DFT results

Q: What does CCSD(T)//ωB97X-D3(BJ) give for the gas-phase dissociative ionization e⁻ + VO(OiPr) → V(OiPr) + O⁺ + 2 e⁻ (remark: not checked against measurements; a large triples correction)?
A: The thermochemical onset at 0 K is 20.22 eV.

Task: estimate the HISS result for a Si dangling bond (backed by three Si) with added F near the interface of HfO2 on Si(001) (0.6 Å into the Si from interface 1, the upper (001) face of Si against HfO2) (remark: one site in one model; shallow levels aren't counted; a lower structure may be missing).
Answer: stable defect charge state q from VBM to CBM of Si 0.00 e

Task: estimate the HSE06+rVV10 on r2SCAN+rVV10 geometries result for single Sn atom on freestanding pristine monolayer InSe (remark: not checked against measurements).
Answer: cross-layer diffusion barrier starting at the landing site 1.41 eV

Q: What does CCSD(T)//PBE0-D3(BJ) give for the gas-phase reaction Pt(CH3)2(cod) → Pt(CH3)(cod) + CH3 (cod: 1,5-cyclooctadiene) (remark: not checked against measurements)?
A: The 298 K enthalpy of reaction is 300.9 kJ mol⁻¹.

Q: What does RPBE ΔSCF on r2SCAN+rVV10 geometries give for a surface Ru atom (bonded to 9 Ru, and to Cl and Ta of the adsorbate; level with the adsorbate-free surface's top heavy atom) beside the adsorbed product of the step TaCl5 → TaCl4* + Cl* on pristine Ru(0001) (coverage 0.99 per nm²) (remark: its lab check passed, but had no case like this; the product may have lower forms)?
A: The Ru 3d5/2 XPS peak position on a Fermi-referenced binding-energy scale calibrated with one measured line is 279.76 eV and the Ru 3d5/2 chemical shift referenced to the substrate's own Ru 3d5/2 line is -0.24 eV.

Q: What does PBEsol give for a Ru cluster of 5 atoms on θ-TaN(0001) with the next N layer fully replaced by NH (unreacted with the surface) (remark: the same calculation in r2SCAN+rVV10 missed its lab check; an idealized termination)?
A: The energy of the heaped or upright form less the flat-lying form is -5.25 eV.

Q: What does ωB97M-V//ωB97X-D3(BJ) give for gaseous WF4⁻ (anion of: tungsten tetrafluoride)?
A: The spin multiplicity of the ground state is 2.

Task: estimate the r2SCAN result for an O atom (bonded to 2 In and 1 Ga; 3.99 Å from the defect) at an O vacancy holding two H (charge 0; as two H on metals; the missing O was bonded to 2 In and 2 Zn; nearest metals Zn at 2.1 Å, In at 2.2 Å, Zn at 2.6 Å, In at 3.2 Å and Ga at 3.4 Å) in amorphous InGaZnO₄ with a low mass density of 5.24 g cm⁻³ (remark: such values missed their lab check; a learned potential made the glass; includes a lasting rearrangement of the glass).
Answer: oxygen-17 quadrupolar coupling C_Q 5.12 MHz and electric field gradient asymmetry parameter 0.62